First-principles data

crystal; case; functional; Si-Cl separation at the saddle point (bond formed in the reaction) [Å]; Si-H separation at the saddle point (bond formed in the reaction) [Å]; chlorine-hydrogen distance in the transition-state geometry, for the bond that breaks [Å]; Si-Si distance at the transition state, a bond that the reaction breaks [Å]; lower bound on the magnitude of the transition-state imaginary frequency [cm^-1]
Si(100) 2×1 with both atoms of every dimer bearing one Cl; "etch step (*O)2(*SiCl)SiCl + HCl(g) → (*O)2SiCl2 + *SiHCl (HCl breaking the Si-Si dimer bond; O inserted in two of its back bonds), 1.18 nm² surface cell"; r2SCAN+rVV10; 2.78; 1.82; 1.69; 2.85; 759